{"formula": "conversion of adsorbed CH₃CH₂OH to adsorbed CH₃CHOH plus adsorbed hydrogen on Ru(0001) covered beforehand by 1.3 COD per nm²", "case": "1.59 nm² cell, cod: 1,5-cyclooctadiene", "xc": "rev-vdW-DF2", "remark": "this method missed its lab check on clean surfaces' barriers; it binds differently on the clean surface; the clean surface's cell may differ in width", "TS energy shift, covered minus clean surface, gas-referenced [eV]": 0.28}
{"formula": "elementary step MoOCl₃* + Al* ⟶ MoOCl₂* + AlCl* on Al-precovered Mo(110) at 14.3 Al per nm²", "case": "cell cross-section 1.12 nm^2", "xc": "rev-vdW-DF2", "remark": "this method missed its lab check on clean surfaces' barriers; the clean surface's value is doubtful", "TS energy shift, covered minus clean surface, gas-referenced [eV]": 2.66}